tetragonal Sn(101) on top of tetragonal ZrH₂(112), lattice match 3 by r2SCAN+rVV10 → work of separation W_sep 1.67 J m⁻², shortest nearest-neighbour distance across the interface 2.59 Å, contact potential across the interface 0.890 eV
hexagonal Pd₂Si(112̄1) on top of C49 ZrSi₂(010) by r2SCAN+rVV10 → work of separation W_sep 2.90 J m⁻², shortest nearest-neighbour distance across the interface 2.42 Å, contact potential across the interface 0.937 eV
C2/m CuAl(001) on C2/c Pd5B2(11-1) by r2SCAN+rVV10 → work of separation W_sep 3.51 J m⁻², shortest nearest-neighbour distance across the interface 2.09 Å, contact potential across the interface -0.412 eV
cubic MgS(100) on spinel MgSc₂S₄(100), lattice match 2 by r2SCAN+rVV10 with HSE06 band edges → valence band offset E_v(MgS) − E_v(MgSc₂S₄) 0.724 eV, conduction band offset E_c(MgS) − E_c(MgSc₂S₄) 1.95 eV
spinel ZnRh₂O₄(110) on top of cubic BaSnO₃(110), lattice match 2 by r2SCAN+rVV10 → work of separation W_sep 3.06 J m⁻², shortest nearest-neighbour distance across the interface 1.89 Å, interface dipole potential 0.874 eV
Fm-3m TiN(100) on Pnnm RuP2(101) by r2SCAN+rVV10 → shortest nearest-neighbour distance across the interface 2.10 Å, interface dipole potential -1.75 eV
Fm-3m NaF(100) on P63/mmc WSe2(0001) by r2SCAN+rVV10 → work of separation W_sep 0.246 J m⁻², shortest nearest-neighbour distance across the interface 3.21 Å, interface dipole potential -0.0712 eV
Pbcn CaNb2O6(100) on Cmc21 Ge2ON2(100) by r2SCAN+rVV10 → work of separation W_sep 0.775 J m⁻², shortest nearest-neighbour distance across the interface 2.24 Å, interface dipole potential -3.86 eV
P-3m1 Ta2C(01-11) on I-4 InPS4(100) by r2SCAN+rVV10 → shortest nearest-neighbour distance across the interface 2.38 Å, interface dipole potential -0.971 eV
cubic In₂O₃(100) on tetragonal Ca₂ZnN₂(001) by r2SCAN+rVV10 with HSE06 band edges → valence band offset E_v(In₂O₃) − E_v(Ca₂ZnN₂) -3.02 eV, conduction band offset E_c(In₂O₃) − E_c(Ca₂ZnN₂) -2.01 eV
cubic NaCl(100) on mullite-type Bi₂Al₄O₉(001) by r2SCAN+rVV10 with HSE06 band edges → valence band offset E_v(NaCl) − E_v(Bi₂Al₄O₉) -1.43 eV, conduction band offset E_c(NaCl) − E_c(Bi₂Al₄O₉) 1.40 eV
fcc Pt(100) on top of fcc Pb(100) by r2SCAN+rVV10 → work of separation W_sep 3.17 J m⁻², shortest nearest-neighbour distance across the interface 2.73 Å, contact potential across the interface 1.87 eV
InOCl/antimonene bilayer by r2SCAN+rVV10 with HSE06 band edges (remark: this method failed a lab check: barrier for holes) → valence band offset E_v(antimonene) − E_v(InOCl) 3.73 eV
hexagonal Zr(101̄0) on top of rhombohedral MgCN₂(011̄2) by r2SCAN+rVV10 (remark: this method failed a lab check: work of separation) → work of separation W_sep 2.16 J m⁻²
orthorhombic AlGaN₂(010) [wurtzite (10-10)] on top of tetragonal YPO₄(110) by r2SCAN+rVV10 → work of separation W_sep 0.879 J m⁻², shortest nearest-neighbour distance across the interface 1.97 Å, interface dipole potential 0.0254 eV
R-3m SnSb2Te4(0001) on Fm-3m CaF2(111) by r2SCAN+rVV10 with HSE06 band edges → valence band offset E_v(SnSb₂Te₄) − E_v(CaF₂) 4.81 eV, conduction band offset E_c(SnSb₂Te₄) − E_c(CaF₂) -4.46 eV
columbite CaNb₂O₆(100) on rocksaline MgMoN₂(101̄0), lattice match 2 by r2SCAN+rVV10 with HSE06 band edges → valence band offset E_v(CaNb₂O₆) − E_v(MgMoN₂) -4.27 eV, conduction band offset E_c(CaNb₂O₆) − E_c(MgMoN₂) -0.263 eV
P-3m1 Ge2Sb2Te5(0001) on P63mc ZnS(0001)A [4H polytype] by r2SCAN+rVV10 → work of separation W_sep 0.446 J m⁻², shortest nearest-neighbour distance across the interface 2.55 Å, interface dipole potential 0.0495 eV
tetragonal ZrAl₃(001) on top of fcc Pd(100) by r2SCAN+rVV10 → work of separation W_sep 5.99 J m⁻², shortest nearest-neighbour distance across the interface 2.50 Å, contact potential across the interface -1.00 eV
two-layer NiCl₂O₈ by r2SCAN+rVV10 → ideal work of separation 0.187 J m⁻², interlayer shear stiffness 58.1 GPa/nm, interlayer distance between facing atomic planes 0.763 Å
orthorhombic PtSi(101) on top of cubic BP(110) by r2SCAN+rVV10 → shortest nearest-neighbour distance across the interface 2.04 Å, interface dipole potential -0.145 eV
tetragonal BaNb₄O₆(100) on top of tetragonal Ti₅Te₄(110) by r2SCAN+rVV10 → work of separation W_sep 1.27 J m⁻², shortest nearest-neighbour distance across the interface 2.17 Å, contact potential across the interface -0.572 eV
R-3 NiTiO3(10-11) on R-3c Al2O3(01-12) by r2SCAN+rVV10 with HSE06 band edges → valence band offset E_v(NiTiO₃) − E_v(Al₂O₃) 1.11 eV, conduction band offset E_c(NiTiO₃) − E_c(Al₂O₃) -2.92 eV
trigonal TiS₂(0001) covered by fluorite-type PtIn₂(111) by r2SCAN+rVV10 with HSE06 band edges (remark: this method failed a lab check: a barrier's change between two metals on one substrate) → n-type SBH 0.268 eV, p-type SBH 0.347 eV
YAu₂Si in Cmcm by r2SCAN+rVV10 → W_adh with MgO(001) (DFT, r²SCAN+rVV10) 0.91 J m⁻², excess energy per unit area of the interface with MgO(001) (r²SCAN with rVV10 nonlocal correlation) 1.89 J m⁻², W_ad/W_coh with MgO(001) (r²SCAN+rVV10) 0.30
F-43m AlP(100) on I-42m Ag2ZnSnS4(001) by r2SCAN+rVV10 with HSE06 band edges → valence band offset E_v(AlP) − E_v(Ag₂ZnSnS₄) 0.831 eV, conduction band offset E_c(AlP) − E_c(Ag₂ZnSnS₄) 1.77 eV
monoclinic BeP₂(111̄) covered by bcc Mo(110) by r2SCAN+rVV10 with HSE06 band edges (remark: this method failed a lab check: a barrier's change between two metals on one substrate) → n-type SBH 0.767 eV, p-type SBH 0.782 eV
IrGe on Ge(110) by r2SCAN with HSE06 band edges → n-type SBH 0.696 eV, p-type SBH -0.0434 eV
FeAsTe in P2₁/c by DFT (r2SCAN) → formation energy -0.12 eV atom⁻¹
PbFCl-type CaHBr(001) on cubic CdSe(100) by r2SCAN+rVV10 with HSE06 band edges → valence band offset E_v(CaHBr) − E_v(CdSe) -1.98 eV, conduction band offset E_c(CaHBr) − E_c(CdSe) 1.78 eV
tetragonal Hf₂Ge(101) on top of orthorhombic Rb₂S₃(100) by r2SCAN+rVV10 (remark: this method failed a lab check: work of separation) → work of separation W_sep 2.73 J m⁻²
cubic SrO(100) on cubic PbSe(110) by r2SCAN+rVV10 with HSE06 band edges → valence band offset E_v(SrO) − E_v(PbSe) -1.53 eV, conduction band offset E_c(SrO) − E_c(PbSe) 2.93 eV